First-principles data

crystal  space group  case  functional  surface energy γ [J/m2]
WSiP$_{3}$  R3m  (0001) facet  DFT (r2SCAN)  0.03
LaRuOsSi$_{2}$  I$\bar{4}$m2  (001) facet  DFT (r2SCAN)  1.38